SnSi4C2Ge3 in Imm2, (100) surface, 5.2 Å film by DFT (r2SCAN) => electronic DOS in a window of about ±0.2 eV centered on the Fermi energy 0.332 states/eV per atom
YbAuSb in P63mc, no. 186, (10-10) face, film thickness 12.1 Å by r2SCAN+D4+SOC (remark: doubtful: the average over energy may be far from the value at the Fermi level itself, and can even change the other way) => electronic DOS in a window of about ±0.2 eV centered on the Fermi energy 4.031 states/eV per atom